First-principles data

At the DFT-HSE06 level, MgHgZnSe₃ in P3m1 (-2% biaxial strain parallel to (11-20)) shows a calculated lowest direct bandgap of 1.181 eV, a strain energy of 5.734 meV atom⁻¹ and a mean biaxial stress (tension positive) of -1.739 GPa. According to DFT-HSE06, Cu2GaAlS4 in I-42m has a calculated lowest direct bandgap of 2.168 eV.